| Formula | Functional | Remark | Electronic reaction energy ΔEr [eV] | Reaction free energy ΔG(T = 200 °C, pi = 1 bar for each gas) [eV] | Reaction free energy ΔG(T = 300 °C, pi = 1 bar for each gas) [eV] | Reaction free energy ΔG(T = 400 °C, pi = 1 bar for each gas) [eV] |
|---|---|---|---|---|---|---|
| reaction Ti(CH3)2Cp2(g) + SiH3CH3(g) → TiSi(s) + 16/7 CpH(g) + H2(g) + 11/7 CH4(g) | optB88-vdW//rev-vdW-DF2 | this method missed its lab check, putting depositions too far uphill | 0.55 | -1.29 | -1.65 | -2.00 |